Simulation summary

formula, space group, case, method, remark, result
"initially bare Mo(100), then modified (added S: 5.1 per nm²)", -, "recoil ejection of S from the surface, kick along the outward normal to the S atom, which has 5 S-Mo bonds to the surface and is outermost, 0.79 nm² cell at 0 K", r2SCAN+rVV10 on r2SCAN geometries, the same calculation in r2SCAN missed its lab check on differences between elements' cohesive energies, frozen-atom removal energy (to take neutral S far away with every atom frozen) 7.13 eV
monoclinic hafnium oxide, "P21/c, no. 14", "Rh interstitial, charge 0, spin 1/2, about C1 symmetry, nucleus: O with 3 Hf at 2.07 to 2.15 Å and 1 Rh at 2.30 Å, 2.3 Å from the atom with the most spin", PBEsol on HSE06 geometries, this charge is never the stable one, isotropic ¹⁷O hyperfine coupling a -39.2 MHz; axial ¹⁷O hyperfine coupling b (A∥ = a + 2b) -12.4 MHz; quadrupole coupling eQVzz/h of ¹⁷O -2.07 MHz; net spin on the atom (in its Voronoi cell) 0.082 electrons
reaction Ru(CH2CHCHCH2)(PhEt)* + O* → Ru(PhEt)* + CH2CHCHCH2O* on Ru(0001), -, PhEt: ethylbenzene, harmonic transition-state theory on rev-vdW-DF2, "this method missed its lab check on barriers; a bond is so stretched that an adsorbate may be little more than its pieces; the barrier may be far too high, as the path may not begin at the reactant's lowest pose; only an estimate, as no saddle converged", "log10 of the forward rate constant in s⁻¹ (200 °C, per site at unit coverages) -9.2; log10 of the forward rate constant in s⁻¹ (300 °C, per site at unit coverages) -5.4; log10 of the forward rate constant in s⁻¹ (400 °C, per site at unit coverages) -2.8"
elementary step CH3OH(ad) → CH2OH(ad) + H(ad) on acac-modified Rh(211) (ligand density 1.7 nm⁻²), -, "1.78 nm² cell, acac: acetylacetonate", harmonic transition-state theory on r2SCAN+rVV10//rev-vdW-DF2, "the same calculation in rev-vdW-DF2 missed its lab check on clean surfaces' barriers; the barrier may be too high, as the path starts above the reactants' lowest state; any barrier to entering the layer is left out; the slab's lower magnetic state isn't used", "log10 of the reaction probability per collision from the gas (300 °C, if the layer doesn't block it) 0.0"
reaction Hf(N(CH3)2)3(Cp)* + H* → Hf(N(CH3)2)2(Cp)* + HN(CH3)2* on Hf/N-terminated HfN(100), -, -, harmonic transition-state theory on r2SCAN+rVV10//rev-vdW-DF2, "the same calculation in rev-vdW-DF2 missed its lab check on barriers; a lower path, on which other bonds change too, may exist; only an estimate, as no saddle converged", "log10 of the forward rate constant in s⁻¹ (200 °C, per site at unit coverages) -19.1; log10 of the forward rate constant in s⁻¹ (300 °C, per site at unit coverages) -13.2; log10 of the forward rate constant in s⁻¹ (400 °C, per site at unit coverages) -9.0; log10 of the backward rate constant in s⁻¹ (300 °C, per site at unit coverages) -15.4"
AsH3 on fluorinated rutile SnO2(110) (4.7 terminal F and 4.7 bridging F per nm²), -, "coverage 0.78 per nm², intact", rev-vdW-DF2//r2SCAN+rVV10, not checked against measurements; depends on the slab's thickness, adsorption energy (negative if bound) -0.44 eV
α-cristobalite SiO2(101) with 4.9 single silanols per nm², -, "gain peak (mostly the O-H stretch of hydrogen-bonded OH bonded to Si) in the infrared difference spectrum (after less before, reacting groups only, field normal to the surface, 20 cm-1 line width) of the step O-SiMe3* + ZrCl4 → O-ZrCl3* + SiMe3Cl (earlier: SiMe3(NMe2) binds at O-H and loses NMe2 as HNMe2), 1.6 nm² cell", r2SCAN+rVV10, such values missed their lab check in r2SCAN+rVV10; the product may have lower forms, harmonic wavenumber 3623 cm-1
wz-GaN alloyed with P at an anion fraction of 2.08%, -, "stress-free, Ga48PN47 cell, single domain", DFT-r2SCAN, the same calculation in r2SCAN+rVV10 missed its lab check, "piezoelectric constant d33 2.3 pm/V; piezoelectric constant d31 -1.2 pm/V; piezoelectric constant d15 -2.8 pm/V; piezoelectric constant d33,f of a clamped film (along c) 1.76 pm/V"
hafnon (hafnium silicate), -, "Si-site B next to Hf-site Ti, in its lowest form at each charge", DD-r2SCAN, not checked against measurements, "lowest principal value of the elastic dipole (positive if it expands the crystal) (charge -1, Fermi level at the valence band top) -18.2 eV; middle principal value of the elastic dipole (positive if it expands the crystal) (charge -1, Fermi level at the valence band top) -17.5 eV; highest principal value of the elastic dipole (positive if it expands the crystal) (charge -1, Fermi level at the valence band top) -17.2 eV"
a-InGaO (In:Ga = 3:1), -, "In atom (bonded to 6 O; 3.63 Å from the defect) at interstitial H (charge -1; as H on metal; nearest metals Ga at 1.7 Å, In at 2.3 Å, Ga at 2.9 Å, Ga at 3.2 Å and In at 3.3 Å)", LAK on r2SCAN geometries, "such values missed their lab check, which had only other elements; a learned potential made the glass; usually not the lowest form at this charge", quadrupole coupling C_Q of ¹¹⁵In 128 MHz
c-silicon, -, "Bi-vacancy complex, charge -1, spin 1, about C3v symmetry, nucleus: Si with 4 Si at 2.36 Å, 3.91 Å from the atom with the most spin, mean of 3 alike", DD-PBE0 on HSE06 geometries, -, net spin on the atom (in its Voronoi cell) 0.022 electrons
baddeleyite (zirconia), -, "Zr-site Ga next to Zr-site Nb, charge -1, spin 1/2, about C1 symmetry, nucleus: Zr with 7 O at 2.06 to 2.27 Å, 3.43 Å from the atom with the most spin", DFT-HSE06, not checked against measurements, quadrupole coupling eQVzz/h of ⁹¹Zr -23.3 MHz; field-gradient asymmetry η 0.12
wurtzite GaN, P63mc, "Fe on Ga's site next to P on N's site, charge 0, spin 5/2, about C3v symmetry, nucleus: Fe with 3 N at 1.95 Å and 1 P at 2.25 Å, part of the defect and with the most spin", r2SCAN on HSE06 geometries, "transition-metal guests' couplings missed their lab check; the orbital term is left out, and may be large", isotropic ⁵⁷Fe hyperfine coupling a -8.53 MHz; axial ⁵⁷Fe hyperfine coupling b (A∥ = a + 2b) -0.43 MHz
Ta diffusion along the coincidence interface of Mo(001) with TiN(001), -, "matched at 8:9 surface cells, rotated by 45°, TiN strained by -0.7% and -0.7%", DFT-PBEsol, the same calculation in r2SCAN missed its lab check; an idealized interface, migration barrier of the pair of substitutional Ta and a vacancy on Mo sites (along [010]) 1.95 eV; migration barrier of the pair of substitutional Ta and a vacancy on Mo sites (along [-100]) 1.95 eV
amorphous phase of InGaZnO4 (3 K/ps quench), -, "In atom (neighbours O at 2.19, 2.20, 2.20, 2.29 and 2.63 Å; H at 1.76 Å; nearest metal Zn at 3.03 Å; 1.76 Å from the defect) at an O vacancy holding two H (charge 0; as two H on metals; the missing O was bonded to 2 In and 2 Zn; nearest metals In at 2.0 Å, Zn at 2.0 Å, Zn at 2.2 Å, In at 2.7 Å and Ga at 3.3 Å)", LAK on r2SCAN geometries, "such values missed their lab check, which had only other elements; a learned potential made the glass", quadrupole coupling C_Q of ¹¹⁵In -327 MHz; field-gradient asymmetry η 0.38
interstitial O in amorphous In-Zn oxide (In:Zn = 1:1), -, "at a site where it rests at charge 0 as a peroxide ion, with O bonded to Zn at 1.99 Å, In at 2.13 Å, Zn at 2.46 Å, and O bonded to Zn at 1.94 Å, In at 2.42 Å", HISS, "a learned potential made the glass; not checked against measurements, and a related check on crystals missed; a single hole may be bound too weakly; one site in one model; a lower form of another sort isn't counted", transition level below conduction band (0/-1) 0.98 eV; transition level above valence band (0/-1) 1.78 eV
α-alumina, "R-3c, no. 167", O-site Si, DD-RSH-CAM, -, relaxation energy (hole capture at charge +3) 1.96 eV; mean phonon energy (hole capture at charge +3) 74 meV; lower bound on the Huang Rhys factor (hole capture at charge +3) 26.5; classical barrier to nonradiative capture (hole capture at charge +3) 1.64 eV; emission peak if radiative (hole capture at charge +3) 3.58 eV
a-InGaO (In:Ga = 2:1), -, "O atom (bonded to 2 In and 1 Ga at 1.88 to 2.13 Å), defect-free, quenched sample 8", LAK on r2SCAN geometries, such values missed their lab check; a learned potential made the glass, quadrupole coupling C_Q of ¹⁷O -3.22 MHz
zinc-blende indium phosphide, -, "Al interstitial, in the lowest form on its migration path", DFT-r2SCAN, a rival form or path lies close; this method missed its lab check, "relaxation volume (charge +1, Fermi level at the valence band top) 23.0 Å³; relaxation volume (charge +1, Fermi level at the conduction band bottom) 36.6 Å³"
"Ge(111), with one H on each top Ge atom", -, "etch step Cl2(g) → Cl (on a further Ge) + Cl (on a further Ge), with the surface's Ge-Ge and Ge-Ge parted, and Ge-H formed (the first reaction of Cl2 near the Ge-Ge back bond of (*Ge)2GeCl2; once the site has reacted with 1 HCl), 1.25 nm² cell", r2SCAN+rVV10, not checked against measurements, adsorption energy before reaction (negative if bound) -0.30 eV; reaction energy (from the separated reactants to the product) -0.97 eV
β-silicon nitride, "P63/m, no. 176", "Si-site Ir, charge -1, spin 1, about Cs symmetry, nucleus: Ir with 5 N at 1.94 to 2.51 Å, part of the defect and with the most spin", PBEsol on HSE06 geometries, "transition-metal guests' couplings missed their lab check; the ground state is unsure; much of the isotropic part may be the PAW potential's error; the PAW potential made test molecules' isotropic parts too large; the orbital term is left out, and may be large; the isotropic part lacks core polarization", isotropic ¹⁹³Ir hyperfine coupling a -34.9 MHz
ferroelectric lithium tantalate, "R3c, no. 161", "Li-site Bi, in the growth that favours it most, with chemical potentials relative to the elements of 0 eV for Bi and -2.63 eV for Li", r2SCAN with HSE06 band edges, an unsure finite-size correction; not checked against measurements, formation energy with Fermi level at valence band top (charge +4) -8.44 eV
"SiH4/NbSi2(10-12) (Si termination, CH3O precoverage 7.8 nm⁻²)", -, 1.53 nm² cell, r2SCAN+rVV10//rev-vdW-DF2, the same calculation in rev-vdW-DF2 missed its lab check on clean surfaces; the surface itself rearranges; an adsorbed state may be short-lived; it may split as it lands, adsorption energy (negative if bound) -0.18 eV
a Ga vacancy near the interface of Al2O3 on GaN(0001), -, "0.8 Å into the GaN from interface 1, the Ga face, (0001), of GaN against Al2O3", HISS, one site in one model; a metastable level in HSE06; the defect moves or rebonds away from this site; includes a wider rearrangement of the stack; a broken-symmetry spin state; the same calculation in HSE06 missed its lab check, transition level above valence band of GaN (+1/0) 2.08 eV
reaction IrCp(CO)2* → Ir(cyclo[CCHCHCHCH])(CO)2* + H* on Ir(111) precovered with 1.2 (Cp) per nm², -, 1.61 nm² cell, r2SCAN+rVV10//rev-vdW-DF2, "the same calculation in rev-vdW-DF2 missed its lab check on clean surfaces' barriers; an adsorbate's ring lies on the surface, and has nearly left its metal", activation barrier from the adsorbed reactant 0.66 eV
polar orthorhombic (Pca21) Hf0.25Zr0.75O2 with Gd on 6.25% of the cation sites and compensating vacancies on 1.56% of the O sites, -, "stress-free, one quasi-random Zr23Hf7Gd2O63 cell, uniform polarization reversal through the tetragonal structure", r2SCAN+rVV10, this method missed its lab check; real films switch at far lower fields, intrinsic coercive field from the path's steepest slope (forward) 8.9 MV/cm; intrinsic coercive field from the path's steepest slope (backward) 6.2 MV/cm
otherwise clean Si(001)-2×1 with one C atom at the nearest like top-layer site not bonded to the site, -, "reaction SiH3* → SiH2* + H* (decomposition of an adsorbed fragment; the group's H moves to a surface Si atom that is three or more bonds from its site) at the two atoms of one dimer (Si-SiH3 and Si-H), 2.36 nm² cell", RPBE//r2SCAN+rVV10, not checked against measurements; a bare dimer is flat rather than buckled in some state, "reaction energy 0.75 eV; reaction energy (to the product, at the best site found) -0.61 eV"
a-GaZnO (Ga:Zn = 2:1), -, "Ga atom (neighbours O at 1.94, 1.95, 1.99 and 2.06 Å; H at 1.61 Å; nearest metal Ga at 2.77 Å; 1.61 Å from the defect) at interstitial H (charge -1; as H on metal; nearest metals Ga at 1.6 Å, Zn at 2.1 Å, Ga at 2.3 Å, Ga at 2.9 Å and Ga at 3.1 Å)", r2SCAN ΔSCF, "not checked against measurements; a learned potential made the glass; usually not the lowest form at this charge; includes a lasting rearrangement of the glass; without the cell's charged background, about 0.2 eV higher per unit of positive charge", core-level Ga 2p binding-energy shift (relative to its element's mean in the defect-free film) -0.57 eV
amorphous In-Ga-Zn oxide (In:Ga:Zn = 3:1:1), -, "O atom (bonded to 3 In at 2.11 to 2.13 Å), defect-free, quenched sample 8", LAK on r2SCAN geometries, such values missed their lab check; a learned potential made the glass, quadrupole coupling C_Q of ¹⁷O 4.43 MHz
reaction of H3O⁺(aq) with the SiO2 model cluster SiF3-OSiH3 that hydrolyzes the Si–O bond, -, "1 further explicit water, etchant at 1 mol/L, associative path", DLPNO-CCSD(T)/CBS//B3LYP-D4 plus ωB97M-V/SMD solvation, this method missed its lab check; the change with temperature is unreliable; with so few waters the barrier may be far off, "log10 of the Eyring rate per bond in s⁻¹ (80 °C, 1 mol/L of etchant) -4.8; log10 of the Eyring rate per bond in s⁻¹ (160 °C, 1 mol/L of etchant) -3.2"
"AlN(10-10), with one OH on each top Al and one H on each top N", -, "Al atom (bonded to 2 C and Cl, and to O of the surface) of intact adsorbed AlMe2Cl, coverage 1.08 per nm²", PBEsol ΔSCF on r2SCAN+rVV10 geometries, "not checked against measurements; the surface is metastable, as it has a lower form", core-level Al 2p3/2 binding-energy shift (relative to Al bonded to 2 C and Cl in gaseous AlMe2Cl) -2.58 eV
GaSb, F-43m, "Ga vacancy at the Ga core of the 30° Shockley partial, Burgers vector 1/6⟨112⟩, line along ⟨110⟩, glide plane (111), core structure: glide set, with its core atoms paired along the line, one defect per 17.3 Å of line", HSE06 on r2SCAN geometries, "the same calculation in r2SCAN missed its lab check in Si; includes the potential of a charged line, which depends on the cell; an electronic state is unsure", "binding energy to the dislocation (positive if they attract, Fermi level 0.1 eV above the valence band) 1.45 eV; binding energy to the dislocation (positive if they attract, Fermi level 0.69 eV above the valence band) 0.50 eV"